First-principles data

pristine (110) facet of Ta, ordered monolayer of the phosphonic acid C11H26NO3P (R-PO(OH)2 → RPO3H* + ½ H2, R = 11-aminoundecyl), 4.35 molecules per nm², 1 per cell | rev-vdW-DF2 | n(gauche) for the tail bonds: 0 per cell | mean number of adsorbate–substrate bonds: 2 per molecule | bond length ⟨r(O_mol–Ta_surf)⟩: 2.13 angstrom
pristine (111) facet of Rh, ordered monolayer of the carboxylic acid C7H5F9O2 (R-COOH → RCOO* + ½ H2, R = 1H,1H,2H,2H-perfluorohexyl), 2.3 molecules per nm², 1 per cell | rev-vdW-DF2 | n(gauche) for the tail bonds: 0 per cell | mean number of adsorbate–substrate bonds: 2 per molecule | bond length ⟨r(O_mol–Rh_surf)⟩: 2.08 angstrom